Relaxed structures from a DFT study of interstitial Mg in Ga3AlP4 (P-43m)

They can include metastable forms and reference structures, such as a clean host or a free molecule. Learned potentials proposed many of the starting structures, and made any amorphous part.

A periodic cell (Al6Ga18MgP24), relaxed in HSE06:
49
Lattice="-5.4595 -5.4595 5.4595 -5.4595 5.4595 5.4595 -5.4595 0 -10.9189" pbc="T T T"
P -6.82 1.31 -6.848
Ga -8.186 -2.827 -5.568
Al -5.403 -0.053 -5.548
Ga -8.161 2.712 -5.502
P -6.647 -1.586 -4.337
P -9.533 -4.156 -4.167
P -9.563 1.382 -4.207
P -4.101 1.258 -4.075
Ga -11.012 2.786 -2.902
Ga -10.912 -2.843 -2.792
Ga -2.71 -0.042 -2.713
Mg -7.339 -0.909 -2.179
Ga -9.215 1.007 -1.877
P -12.276 1.315 -1.485
P -9.522 4.047 -1.462
P -4.132 -1.41 -1.42
P -9.599 -1.556 -1.334
P -6.723 1.391 -1.319
Al -10.901 -0.022 -0.065
Ga -8.21 -2.884 0.032
Al -5.378 0.001 0.04
Ga -8.154 2.756 0.034
P -12.257 -1.39 1.321
P -6.801 -1.425 1.292
P -1.444 -1.307 1.251
P -9.438 1.228 1.316
P -4.056 1.38 1.361
P -6.782 4.125 1.363
Ga -10.795 2.566 2.584
Ga -10.893 -2.753 2.678
Ga -5.433 -2.768 2.669
Ga -8.115 -0.085 2.72
Ga -13.625 -0.036 2.669
Ga -2.744 -0.015 2.717
Ga -5.451 2.721 2.709
P -6.8 -4.109 4.049
P -12.256 1.341 4.023
P -9.534 -1.402 4.062
P -4.096 -1.404 4.051
P -6.801 1.331 4.058
Ga -8.155 -2.751 5.418
Al -10.894 -0.012 5.405
Al -5.443 -0.035 5.428
Ga -8.204 2.694 5.393
P -6.786 -1.419 6.786
P -9.532 1.328 6.77
Ga -8.175 -0.058 8.111
P -9.528 -1.389 9.5
Al -10.9 -0.027 10.843

A periodic cell (Al6Ga18MgP24, charge +2), relaxed in DD-RSH-CAM with forces of up to 0.11 eV/Å left:
49
Lattice="-5.4595 -5.4595 5.4595 -5.4595 5.4595 5.4595 -5.4595 0 -10.9189" pbc="T T T"
P -6.87 1.329 -6.826
Ga -8.204 -2.738 -5.609
Al -5.43 0.035 -5.516
Ga -8.223 2.723 -5.488
P -9.597 -4.139 -4.139
P -6.798 -1.348 -4.139
P -4.121 1.33 -4.077
P -9.591 1.368 -4.132
Ga -11.072 -2.738 -2.75
Ga -10.942 2.723 -2.76
Mg -8.2 -2.743 -2.743
Ga -2.718 -0.016 -2.731
Ga -8.2 0.122 -2.744
Ga -5.461 2.724 -2.726
P -12.282 1.329 -1.409
P -6.809 1.367 -1.353
P -9.585 4.05 -1.354
P -4.077 -1.355 -1.346
P -9.601 -1.347 -1.345
Al -10.972 0.035 0.03
Al -5.461 -0.011 -0.005
Ga -8.177 2.724 0.001
Ga -8.196 -2.74 0.122
P -12.276 -1.409 1.327
P -9.53 1.33 1.339
P -4.114 1.355 1.343
P -6.811 -1.353 1.372
P -1.38 -1.372 1.353
P -6.829 4.085 1.361
Ga -5.472 -2.753 2.716
Ga -13.661 -0.145 2.716
Ga -8.182 -0.012 2.744
Ga -2.76 -0.014 2.69
Ga -10.787 2.721 2.725
Ga -5.469 2.708 2.716
P -6.832 -4.099 4.085
P -9.563 -1.371 4.08
P -4.132 -1.354 4.061
P -12.261 1.32 4.112
P -6.825 1.357 4.089
P -4.112 4.086 4.074
Ga -8.215 -2.753 5.437
Al -5.48 -0.01 5.439
Al -5.52 5.402 5.398
Al -10.881 -0.058 5.496
Ga -8.186 2.706 5.454
P -6.863 -1.357 6.779
P -9.568 1.36 6.809
Ga -8.223 -0.018 8.162

A periodic cell (Al6Ga18MgP24, charge +1, net moment 1 μB), relaxed in DD-RSH-CAM:
49
Lattice="-5.4595 -5.4595 5.4595 -5.4595 5.4595 5.4595 -5.4595 0 -10.9189" pbc="T T T"
P -6.805 -1.34 -9.529
P -6.829 1.372 -6.802
Ga -8.358 -2.589 -5.623
Ga -8.203 2.742 -5.452
Al -5.494 0.022 -5.419
P -9.535 -4.104 -4.1
P -6.834 -1.396 -4.083
P -12.287 -1.341 -4.079
P -9.568 1.373 -4.089
P -4.11 1.368 -4.082
Ga -10.944 -2.757 -2.751
Ga -8.187 0.024 -2.74
Ga -2.684 0.057 -2.727
Ga -10.961 2.687 -2.717
Ga -5.289 -2.587 -2.564
P -9.487 -1.455 -1.442
P -6.834 1.373 -1.363
P -12.309 1.34 -1.313
P -4.008 -1.219 -1.245
P -9.667 3.985 -1.24
Al -10.801 -0.113 -0.12
Ga -8.181 -2.764 0.008
Al -5.486 0.06 0.05
Ga -8.181 2.693 0.051
P -6.855 -1.344 1.347
P -12.286 -1.323 1.365
P -9.603 1.345 1.382
Mg -12.33 1.408 1.415
P -4.106 1.417 1.368
P -6.831 4.121 1.363
Ga -10.926 -2.715 2.74
Ga -5.495 -2.707 2.7
Ga -2.723 0.06 2.695
Ga -5.475 2.762 2.738
Ga -8.204 -0.01 2.756
Ga -13.809 -0.15 2.893
P -4.207 -1.22 4.005
P -6.802 -4.058 4.12
P -9.565 -1.361 4.105
P -12.27 1.353 4.076
P -6.853 1.4 4.092
P -4.113 4.098 4.114
Ga -8.19 -2.697 5.467
Al -10.902 -0.005 5.466
Al -5.52 0.057 5.476
Ga -8.169 2.752 5.505
Al -5.462 5.457 5.453
P -9.566 1.38 6.828
Ga -8.227 -0.013 8.2

A periodic cell (Al6Ga18MgP24), relaxed in DD-RSH-CAM:
49
Lattice="-5.4595 -5.4595 5.4595 -5.4595 5.4595 5.4595 -5.4595 0 -10.9189" pbc="T T T"
P -6.815 1.31 -6.845
Ga -8.185 -2.826 -5.567
Al -5.402 -0.053 -5.549
Ga -8.16 2.708 -5.498
P -6.651 -1.574 -4.335
P -9.535 -4.158 -4.17
P -9.557 1.364 -4.206
P -4.107 1.253 -4.076
Ga -11.009 2.784 -2.911
Ga -10.909 -2.839 -2.792
Ga -2.711 -0.043 -2.711
Mg -7.335 -0.91 -2.176
Ga -9.214 1.005 -1.874
P -12.268 1.314 -1.484
P -9.526 4.047 -1.462
P -4.14 -1.408 -1.421
P -9.596 -1.543 -1.335
P -6.725 1.382 -1.317
Al -10.907 -0.026 -0.059
Ga -8.213 -2.884 0.033
Al -5.377 0.001 0.04
Ga -8.154 2.758 0.034
P -1.443 -1.301 1.246
P -12.259 -1.389 1.323
P -6.799 -1.423 1.286
P -9.436 1.219 1.308
P -4.059 1.379 1.36
P -6.779 4.13 1.359
Ga -10.793 2.564 2.577
Ga -10.897 -2.756 2.678
Ga -5.433 -2.766 2.668
Ga -8.114 -0.09 2.722
Ga -13.626 -0.033 2.672
Ga -2.743 -0.013 2.719
Ga -5.452 2.723 2.709
P -12.253 1.346 4.024
P -6.798 -4.109 4.051
P -9.542 -1.401 4.065
P -4.098 -1.401 4.054
P -6.799 1.327 4.06
Ga -8.157 -2.749 5.418
Al -10.895 -0.008 5.403
Al -5.444 -0.037 5.427
Ga -8.206 2.696 5.39
P -6.783 -1.415 6.785
P -9.533 1.326 6.768
Ga -8.175 -0.058 8.114
P -9.529 -1.389 9.507
Al -10.9 -0.026 10.842

A periodic cell (Al6Ga18MgP24, charge +1, net moment 1 μB), relaxed in HSE06:
49
Lattice="-5.4595 -5.4595 5.4595 -5.4595 5.4595 5.4595 -5.4595 0 -10.9189" pbc="T T T"
Ga -8.187 0.005 -8.166
P -6.819 1.361 -6.812
Ga -8.225 -2.766 -5.463
Al -5.487 -0.04 -5.463
Ga -8.186 2.767 -5.507
P -9.662 1.479 -4.202
P -9.573 -4.117 -4.099
P -12.264 -1.357 -4.093
P -6.852 -1.387 -4.081
P -4.192 1.244 -3.993
Ga -8.357 0.139 -2.888
Ga -10.923 -2.762 -2.751
Ga -2.725 -0.051 -2.69
Ga -5.487 2.742 -2.71
Ga -10.979 2.764 -2.73
P -6.833 -4.091 -1.37
P -9.547 -1.383 -1.38
Mg -6.873 -1.404 -1.409
P -6.828 1.317 -1.37
P -12.293 1.364 -1.367
P -9.566 4.086 -1.372
P -4.141 -1.386 -1.342
Al -10.946 -0.037 -0.031
Al -0.025 0.003 -0.009
Ga -8.178 2.739 -0.032
Al -5.337 0.111 0.127
Ga -8.344 -2.872 0.153
P -6.802 -1.387 1.327
P -9.468 1.246 1.257
P -12.292 -1.371 1.365
P -1.405 -1.348 1.351
P -4.033 1.464 1.443
P -6.84 4.094 1.351
Ga -10.773 2.586 2.576
Ga -5.442 -2.761 2.722
Ga -13.667 -0.007 2.718
Ga -8.167 -0.049 2.723
Ga -5.481 2.769 2.756
P -6.839 -4.09 4.089
P -9.562 -1.368 4.089
P -4.103 -1.373 4.09
P -6.845 1.365 4.069
Al -5.492 -0.003 5.418
Ga -8.162 -2.698 5.45
Al -10.921 -0.004 5.458
Ga -8.204 2.7 5.47
P -9.555 1.345 6.818
Ga -8.188 0.003 8.177
P -9.563 -1.331 9.546

A periodic cell (Al6Ga18MgP24, charge +1, net moment 1 μB), relaxed in DD-RSH-CAM:
49
Lattice="-5.4595 -5.4595 5.4595 -5.4595 5.4595 5.4595 -5.4595 0 -10.9189" pbc="T T T"
Ga -8.186 0.005 -8.165
P -6.814 1.357 -6.806
Ga -8.225 -2.765 -5.461
Al -5.49 -0.045 -5.461
Ga -8.185 2.769 -5.508
P -9.668 1.48 -4.207
P -9.577 -4.122 -4.102
P -12.259 -1.352 -4.094
P -6.851 -1.386 -4.077
P -4.199 1.238 -3.993
Ga -8.36 0.141 -2.891
Ga -10.921 -2.762 -2.75
Ga -2.725 -0.053 -2.688
Ga -5.489 2.742 -2.708
Ga -10.981 2.767 -2.729
P -6.83 -4.086 -1.367
P -9.544 -1.382 -1.377
Mg -6.871 -1.403 -1.405
P -6.826 1.31 -1.368
P -12.289 1.361 -1.363
P -9.569 4.09 -1.368
P -4.148 -1.386 -1.34
Al -10.944 -0.04 -0.034
Al -0.026 0.005 -0.009
Ga -8.177 2.739 -0.034
Al -5.336 0.111 0.128
Ga -8.348 -2.874 0.156
P -6.8 -1.386 1.321
P -1.403 -1.343 1.345
P -9.469 1.239 1.251
P -6.837 4.098 1.346
P -12.288 -1.367 1.363
P -4.034 1.463 1.442
Ga -10.771 2.584 2.573
Ga -5.442 -2.761 2.721
Ga -8.166 -0.053 2.723
Ga -13.665 -0.004 2.72
Ga -5.482 2.77 2.756
P -6.836 -4.092 4.091
P -9.567 -1.365 4.094
P -4.106 -1.368 4.094
P -6.844 1.362 4.071
Al -5.493 -0.002 5.417
Ga -8.16 -2.695 5.451
Al -10.924 -0.002 5.456
Ga -8.206 2.7 5.47
P -9.56 1.34 6.814
Ga -8.188 0.005 8.178
P -9.567 -1.325 9.549
